Task: estimate the PBE0-D3(BJ) on r2SCAN+rVV10 geometries result for the reaction S-S + CH3OH → S-OCH3 + H-S of one molecule with one S-S bond in amorphous-phase GeS₂ (averaged over 3 representative bonds) (remark: the same calculation in r2SCAN+rVV10 missed its lab check on reaction energies; a learned potential made the glass).
Answer: reaction energy ΔE referenced to the isolated molecule and the bare glass, negative if favorable 0.77 eV

Q: What does DFT (r2SCAN) give for a Ga atom (bonded to 5 O; to 4 O without the defect; 2.87 Å from the defect) at an O vacancy holding two H (charge +2; as one H on metal and a hydroxyl; the missing O was bonded to 3 Ga; nearest metals Ga at 1.8 Å, Ga at 1.8 Å, Ga at 2.3 Å, Ga at 2.9 Å and Ga at 3.3 Å) in amorphous Ga2O3 (remark: not checked against measurements; a learned potential made the glass; without the cell's charged background, about 0.2 eV higher per unit of positive charge; with the core hole its sign may differ)?
A: The Ga 1s XPS binding energy shift (initial-state approximation) referenced to the mean of all Ga sites in the defect-free film is 0.05 eV and the initial-state Ga 1s core-level shift (CLS) from the same atom's binding energy in the pristine structure is -0.09 eV.